Simulation summary

r2SCAN + SOC gives C16H16N2O4 (P-1) a valence spin splitting of 0.00 meV, a valence spin splitting coefficient α of 0.00 eV Å, a conduction spin splitting of 0.00 meV and a conduction spin splitting coefficient α of 0.00 eV Å. r2SCAN + SOC gives HfSn2F8 (C2/m) a valence spin splitting of 0.00 meV, a valence spin splitting coefficient α of 0.00 eV Å, a conduction spin splitting of 0.00 meV and a conduction spin splitting coefficient α of 0.00 eV Å. r2SCAN + SOC predicts that rhombohedral Na2AgScCl6 (R3) has a valence spin splitting of 5 meV, a valence spin splitting coefficient α of 0.09 eV Å and a conduction spin splitting of 0.00 meV. r2SCAN + SOC predicts that Tl2YGaBr6 (R3) has a valence spin splitting of 0.00 meV, a conduction spin splitting of 96 meV and a conduction spin splitting coefficient α of 0.41 eV Å. r2SCAN + SOC predicts that rhombohedral KLi6BiO6 (R-3m) has a valence spin splitting of 0.00 meV, a valence spin splitting coefficient α of 0.00 eV Å, a conduction spin splitting of 0.00 meV and a conduction spin splitting coefficient α of 0.00 eV Å. r2SCAN + SOC predicts that C18H16Cl2N4O2S2 (P-1) has a valence spin splitting of 0.00 meV, a valence spin splitting coefficient α of 0.00 eV Å, a conduction spin splitting of 0.00 meV and a conduction spin splitting coefficient α of 0.00 eV Å. r2SCAN + SOC gives monoclinic C4H4ILiO5 (P2_1/c) a valence spin splitting of 0.00 meV, a valence spin splitting coefficient α of 0.00 eV Å, a conduction spin splitting of 0.00 meV and a conduction spin splitting coefficient α of 0.00 eV Å. r2SCAN + SOC gives monoclinic CaSn2GeTe4 (P2/m) a valence spin splitting of 0.00 meV, a valence spin splitting coefficient α of 0.00 eV Å, a conduction split off energy of 0.31 eV, a conduction spin splitting of 0.00 meV and a conduction spin splitting coefficient α of 0.00 eV Å. r2SCAN + SOC predicts that orthorhombic Ag2TiSnS4 (Pmn2_1) has a valence spin splitting of 0.00 meV, a conduction spin splitting of 10 meV and a conduction spin splitting coefficient α of 0.26 eV Å. r2SCAN + SOC predicts that monoclinic C5H5ClN2 (P2_1/c) has a valence spin splitting of 0.00 meV, a valence spin splitting coefficient α of 0.00 eV Å, a conduction spin splitting of 0.00 meV and a conduction spin splitting coefficient α of 0.00 eV Å. r2SCAN + SOC predicts that SbSiTe3 (R-3) has a valence spin splitting of 0.00 meV, a valence spin splitting coefficient α of 0.00 eV Å, a conduction spin splitting of 0.00 meV and a conduction spin splitting coefficient α of 0.00 eV Å. r2SCAN + SOC gives monoclinic C10H21NO7 (P2_1) a valence spin splitting of 0.00 meV and a conduction spin splitting of 0.00 meV. r2SCAN + SOC gives tetragonal K5Cl4F (I4/mmm) a valence spin splitting of 0.00 meV, a valence spin splitting coefficient α of 0.00 eV Å, a conduction spin splitting of 0.00 meV and a conduction spin splitting coefficient α of 0.00 eV Å. r2SCAN + SOC predicts that monoclinic Sr3Pd2O6 (C2/c) has a valence spin splitting of 0.00 meV, a valence spin splitting coefficient α of 0.00 eV Å, a conduction spin splitting of 0.00 meV and a conduction spin splitting coefficient α of 0.00 eV Å. r2SCAN + SOC gives monoclinic ReSbO6 (P2_1/m) a valence spin splitting of 0.00 meV, a valence spin splitting coefficient α of 0.00 eV Å, a conduction spin splitting of 0.00 meV and a conduction spin splitting coefficient α of 0.00 eV Å. r2SCAN + SOC predicts that Li3Al2RhO6 (C2/m) has a valence spin splitting of 0.00 meV, a valence spin splitting coefficient α of 0.00 eV Å, a conduction spin splitting of 0.00 meV and a conduction spin splitting coefficient α of 0.00 eV Å. r2SCAN + SOC predicts that orthorhombic Sb2Se3 (Pnma) has a valence spin splitting of 0.00 meV, a valence spin splitting coefficient α of 0.00 eV Å, a conduction spin splitting of 0.00 meV and a conduction spin splitting coefficient α of 0.00 eV Å. r2SCAN + SOC gives trigonal CsRb3W2S8 (P-3m1) a valence spin splitting of 0.00 meV, a valence spin splitting coefficient α of 0.00 eV Å, a conduction spin splitting of 0.00 meV and a conduction spin splitting coefficient α of 0.00 eV Å. r2SCAN + SOC predicts that triclinic ZnS2O7 (P-1) has a valence spin splitting of 0.00 meV, a valence spin splitting coefficient α of 0.00 eV Å, a conduction spin splitting of 0.00 meV and a conduction spin splitting coefficient α of 0.00 eV Å. r2SCAN + SOC gives 19H-SiC (P3m1) a valence spin splitting of 0.00 meV and a conduction spin splitting of 0.00 meV. r2SCAN + SOC predicts that monoclinic FrK5Cl6 (C2/m) has a valence spin splitting of 0.00 meV, a valence spin splitting coefficient α of 0.00 eV Å, a conduction spin splitting of 0.00 meV and a conduction spin splitting coefficient α of 0.00 eV Å. r2SCAN + SOC gives triclinic ZnIn2Te2S2 (P1) a valence spin splitting of 24 meV, a valence spin splitting coefficient α of 0.53 eV Å, a conduction spin splitting of 12 meV and a conduction spin splitting coefficient α of 0.60 eV Å. r2SCAN + SOC gives trigonal Ca2MgH6 (P-3m1) a valence spin splitting of 0.00 meV, a valence spin splitting coefficient α of 0.00 eV Å, a conduction spin splitting of 0.00 meV and a conduction spin splitting coefficient α of 0.00 eV Å. r2SCAN + SOC predicts that AcMgH5 (Cmcm) has a valence spin splitting of 0.00 meV, a valence spin splitting coefficient α of 0.00 eV Å, a conduction spin splitting of 0.00 meV and a conduction spin splitting coefficient α of 0.00 eV Å. r2SCAN + SOC predicts that orthorhombic Cs3Sn2Br3Cl4 (Immm) has a valence spin splitting of 0.00 meV, a valence spin splitting coefficient α of 0.00 eV Å, a conduction spin splitting of 0.00 meV and a conduction spin splitting coefficient α of 0.00 eV Å. r2SCAN + SOC predicts that monoclinic PbAcO2F (P2_1/m) has a valence spin splitting of 0.00 meV, a valence spin splitting coefficient α of 0.00 eV Å, a conduction spin splitting of 0.00 meV and a conduction spin splitting coefficient α of 0.00 eV Å. r2SCAN + SOC predicts that CuGaBrCl3 (P1) has a valence spin splitting of 0.00 meV, a valence spin splitting coefficient α of 0.05 eV Å, a conduction spin splitting of 0.00 meV and a conduction spin splitting coefficient α of 0.07 eV Å. r2SCAN + SOC gives triclinic C18H13BrN2O (P-1) a valence spin splitting of 0.00 meV, a valence spin splitting coefficient α of 0.00 eV Å, a conduction spin splitting of 0.00 meV and a conduction spin splitting coefficient α of 0.00 eV Å. r2SCAN + SOC predicts that orthorhombic Sn2TeSe (Pmc2_1) has a valence spin splitting of 47 meV, a valence spin splitting coefficient α of 0.44 eV Å and a conduction spin splitting of 120 meV. r2SCAN + SOC gives monoclinic Sr2PbI6 (C2/m) a valence spin splitting of 0.00 meV, a valence spin splitting coefficient α of 0.00 eV Å, a conduction spin splitting of 0.00 meV and a conduction spin splitting coefficient α of 0.00 eV Å. r2SCAN + SOC gives tetragonal SrZnPH (P4/nmm) a valence spin splitting of 0.00 meV, a valence spin splitting coefficient α of 0.00 eV Å, a conduction spin splitting of 0.00 meV and a conduction spin splitting coefficient α of 0.00 eV Å. r2SCAN + SOC gives cubic RbTaI6 (F-43m) a valence spin splitting of 0.00 meV and a conduction spin splitting of 0.00 meV.